Calculated properties

orthorhombic MgSiN2 (Pna21) (+0.75% biaxial strain in the (100) plane) was studied in r2SCAN meta-GGA, where its strain energy per atom equals 1.369 meV atom⁻¹ and its average in-plane normal stress (+ tensile, − compressive) equals 2.742 GPa.

Within PET-OMat-S (machine-learned potential), Cd1 Ge1 N2 (I-42d) ((001)-plane biaxial strain: +1.6%) is found to have a strain energy per atom of 3.504 meV atom⁻¹ and an average in-plane normal stress (+ tensile, − compressive) of 2.570 GPa.

Ag1 Al2 Li1 Se4 (I-42m) (shear strain of +3.6% between the [110] and [001] directions) was studied in r2SCAN meta-GGA, where its strain energy per atom equals 1.928 meV atom⁻¹ and its shearing stress equals 0.725 GPa.

Within Stillinger-Weber (force field), wurtzite CdS (P6<sub>3</sub>mc) (ε_[0001] = -1%, uniaxial) is found to have a strain energy per atom of 0.875 meV atom⁻¹ and a uniaxial normal stress (compression negative) of -1.122 GPa.